Calculated properties

Within r2SCAN+rVV10 shifted to the HSE06 gap, monoclinic AsSe2 (C2) is found to have a calculated absorption edge offset above Eg of 0.13 eV, a direct absorption onset at α = 10 μm⁻¹ of 2.37 eV, a direct-transition absorption coefficient α(589 nm) of 6.3 per μm and a photovoltaic efficiency limit of a 0.5 μm film from direct optical transitions of 22.8 %.
Within r2SCAN+rVV10 shifted to the HSE06 gap, monoclinic BiSe2 (bismuth diselenide) (C2/m) is found to have a calculated absorption edge offset above Eg of 0.25 eV, a direct absorption onset at α = 10 μm⁻¹ of 1.73 eV, a direct-transition absorption coefficient α(589 nm) of 17 per μm and a photovoltaic efficiency limit of a 0.5 μm film from direct optical transitions of 21.6 %.
tetragonal ScAuTe2 (P-421m) was studied in r2SCAN+rVV10 shifted to the HSE06 gap, where its calculated absorption edge offset above Eg equals 0.06 eV, its direct absorption onset at α = 10 μm⁻¹ equals 1.81 eV, its direct-transition absorption coefficient α(589 nm) equals 56 per μm and its photovoltaic efficiency limit of a 0.5 μm film from direct optical transitions equals 19.6 %.
monoclinic CaTl2Br8 (C2/m) was studied in r2SCAN+rVV10 shifted to the HSE06 gap, where its calculated absorption edge offset above Eg equals 0.07 eV, its direct absorption onset at α = 10 μm⁻¹ equals 3.13 eV, its direct-transition absorption coefficient α(589 nm) equals 0.00 per μm and its photovoltaic efficiency limit of a 0.5 μm film from direct optical transitions equals 14.2 %.